According to transition-state theory on rev-vdW-DF2//r2SCAN+rVV10, the reaction Ge2H6(g) → Ge2H5* + H* (dissociative adsorption; Ge2H5 goes to the Ge atom and H to the Si atom) at the two atoms of one dimer (bare Si and bare Ge) on bare silicon (001) wafer surface, 2×1 reconstructed (surface cell area 2.36 nm²) (remark: r2SCAN+rVV10 missed its lab check on barriers; a barrierless path may exist) has a decadic logarithm of the rate per available site in 1/s, from the gas phase over the barrier, at 1 Torr and 400 °C of 3.0, a decadic logarithm of the rate per available site in 1/s, from the gas phase over the barrier, at 1 Torr and 600 °C of 2.7, a decadic logarithm of the rate per available site in 1/s, from the gas phase over the barrier, at 1 Torr and 800 °C of 2.5, a decadic logarithm of the rate per available site in 1/s, from the gas phase over the barrier, at 1 Torr and 1000 °C of 2.5, a log10 k$_{ads}$→TS (k in s⁻¹) at 400 °C of 9.2 and a log10 k$_{ads}$→TS (k in s⁻¹) at 600 °C of 9.9. According to transition-state theory on RPBE//r2SCAN+rVV10, the etch step (*O)3SiF + H2O(g) → (*O)2SiF(OH) + *OH (H2O breaking the Si-O back bond) on α-cristobalite SiO$_2$(101) slab terminated with F at an areal density of 4.9 nm⁻² (1.63 nm² supercell) (remark: r2SCAN+rVV10 missed its lab check on barriers) has a log base 10 of the number of barrier crossings per second per open site from the gas at 25 °C and 1 Torr of -22.2, a log base 10 of the number of barrier crossings per second per open site from the gas at 250 °C and 1 Torr of -11.7 and a log base 10 of the number of barrier crossings per second per open site from the gas at 600 °C and 1 Torr of -6.0. At the transition-state theory on HSE06-D3(BJ)//r2SCAN+rVV10 level, the etch step (*Si)2(*SiCl)Si• + C2F6(g) → (*Si)2(*SiCl)SiF + CF3(CF2)(g) (the dangling bond taking F from C2F6) on Si(100) 2×1 with both atoms of every dimer bearing one Cl (surface unit cell of 1.18 nm²) (remark: this method missed its lab check on barriers; semilocal DFT tends to lower or remove radicals' barriers) shows a log10 of the rate in s⁻¹ at which a free site reacts over the barrier with the gas at 1 Torr, 25 °C of -16.6, a log10 of the rate in s⁻¹ at which a free site reacts over the barrier with the gas at 1 Torr, 250 °C of -8.4, a log10 of the rate in s⁻¹ at which a free site reacts over the barrier with the gas at 1 Torr, 600 °C of -3.8, a log10 k$_{ads}$→TS (s⁻¹) at 25 °C, adsorbed state as reactant of -7.9 and a log10 k$_{ads}$→TS (s⁻¹) at 250 °C, adsorbed state as reactant of 1.1. At the transition-state theory on r2SCAN+rVV10 level, the reaction SiH2Cl2(g) → SiHCl2* + H* (dissociative adsorption; SiHCl2 goes to the Ge rest atom and H to the Ge adatom) at an adatom and the nearest rest atom (bare Ge and bare Ge) on bare Ge(111)-(2×2) surface with adatoms (surface cell area 1.66 nm²) (remark: this method missed its lab check on barriers) shows a decadic logarithm of the rate per available site in 1/s, from the gas phase over the barrier, at 1 Torr and 300 °C of -1.6, a decadic logarithm of the rate per available site in 1/s, from the gas phase over the barrier, at 1 Torr and 400 °C of -1.2, a decadic logarithm of the rate per available site in 1/s, from the gas phase over the barrier, at 1 Torr and 500 °C of -0.9, a log10 k$_{ads}$→TS (k in s⁻¹) at 300 °C of 6.2, a log10 k$_{ads}$→TS (k in s⁻¹) at 400 °C of 6.9 and a log10 k$_{ads}$→TS (k in s⁻¹) at 500 °C of 7.5. According to transition-state theory on rev-vdW-DF2//r2SCAN+rVV10, the etch step (*N)2SiF2 + HF(g) → (*N)SiF3 + *NH (HF breaking the Si-N back bond, with a neighbouring group of the surface as the proton's relay; once the site has reacted with 1 HF) on amorphous Si$_3$N$_4$ slab bearing 4.3 NH$_2$ and 4.3 NH per square nanometer of surface (Si center, neighbors before reaction F (1.59 Å), F (1.61 Å), N (1.73 Å) and N (1.75 Å), scission of the 1.73 Å bond, 1.16 nm² cell) (remark: r2SCAN+rVV10 missed its lab check on barriers; its edge-sharing tetrahedra may be unusually reactive; one patch of a glass that a learned potential made; one site of one small amorphous model; the surface is metastable, as it has a lower form) has a log base 10 of the number of barrier crossings per second per open site from the gas at 25 °C and 1 Torr of -18.7, a log base 10 of the number of barrier crossings per second per open site from the gas at 250 °C and 1 Torr of -9.8, a log base 10 of the number of barrier crossings per second per open site from the gas at 600 °C and 1 Torr of -5.1, a log10 of the elementary-step rate constant in s⁻¹ from the adsorbed state at T = 25 °C of -18.4, a log10 of the elementary-step rate constant in s⁻¹ from the adsorbed state at T = 250 °C of -5.5 and a log10 of the elementary-step rate constant in s⁻¹ from the adsorbed state at T = 600 °C of 1.5. According to transition-state theory on RPBE//r2SCAN+rVV10, the ligand transfer O* + NbF5 → O-NbF4* + F*, which hands F to a top Mo atom (originally bonded to 6 O) on clean α-MoO$_3$(010) (surface unit cell of 1.29 nm²) (remark: not checked against measurements; a higher saddle may lie on the way; a lower path may exist; the slab may be too thin) has a log10 of the rate in s⁻¹ at which a free site reacts over the barrier with the gas at 1 Torr, 150 °C of -21.3, a log10 of the rate in s⁻¹ at which a free site reacts over the barrier with the gas at 1 Torr, 250 °C of -17.2 and a log10 of the rate in s⁻¹ at which a free site reacts over the barrier with the gas at 1 Torr, 350 °C of -14.4. At the transition-state theory on rev-vdW-DF2//r2SCAN+rVV10 level, the etch step *Ga + *OH + HCl(g) → *Ga-Cl + H2O(g) (HCl turning OH into H2O) on GaN (0001) face bearing H$_2$O on one in four first-layer Ga atoms and OH on all the others (surface unit cell of 1.05 nm²) (remark: not checked against measurements; a higher saddle may lie on the way; other bonds change too; the polar slab has an unscreened field; the products lie above the transition state; the saddle covers only a later part of the step; the saddle may be that of another motion; the surface is metastable, as it has a lower form) shows a log10 of the rate in s⁻¹ at which a free site reacts over the barrier with the gas at 1 Torr, 250 °C of 4.8, a log10 of the rate in s⁻¹ at which a free site reacts over the barrier with the gas at 1 Torr, 600 °C of 3.2, a log k (k in s⁻¹) for barrier crossing from the initial state at 25 °C of 10.4, a log k (k in s⁻¹) for barrier crossing from the initial state at 250 °C of 11.2 and a log k (k in s⁻¹) for barrier crossing from the initial state at 600 °C of 11.7. At the transition-state theory on ωB97M-V//r2SCAN+rVV10 level, the reaction SiH4(g) → SiH3* + H* (dissociative adsorption; SiH3 goes to the Al atom and H to the N atom) at two top atoms that surface each other across a trough (bare Al and bare N) on clean AlN (10$\bar{1}$0) (surface cell area 1.23 nm²) (remark: r2SCAN+rVV10 missed its lab check on barriers) shows a decadic logarithm of the rate per available site in 1/s, from the gas phase over the barrier, at 1 Torr and 1100 °C of 2.4, a decadic logarithm of the rate per available site in 1/s, from the gas phase over the barrier, at 1 Torr and 1350 °C of 2.7, a decadic logarithm of the rate per available site in 1/s, from the gas phase over the barrier, at 1 Torr and 1600 °C of 2.9, a log10 k$_{ads}$→TS (k in s⁻¹) at 1100 °C of 9.6, a log10 k$_{ads}$→TS (k in s⁻¹) at 1350 °C of 10.1 and a log10 k$_{ads}$→TS (k in s⁻¹) at 1600 °C of 10.4. According to transition-state theory on HSE06-D3(BJ)//r2SCAN+rVV10 with a ωB97M-V cluster correction, the reaction H(g) + SiH2Cl* → SiH2* + HCl(g) (abstraction by a radical) at a surface C atom on otherwise hydrogen-terminated 4H-SiC(000$\bar{1}$) surface (H adsorbed on a neighboring C atom, simulation cell of 0.98 nm²) (remark: r2SCAN+rVV10 missed its lab check on barriers) has a decadic logarithm of the rate of passage over the barrier (s⁻¹ per empty site) starting from gas at 1 Torr and 1100 °C of 2.5, a decadic logarithm of the rate of passage over the barrier (s⁻¹ per empty site) starting from gas at 1 Torr and 1350 °C of 3.0 and a decadic logarithm of the rate of passage over the barrier (s⁻¹ per empty site) starting from gas at 1 Torr and 1600 °C of 3.3.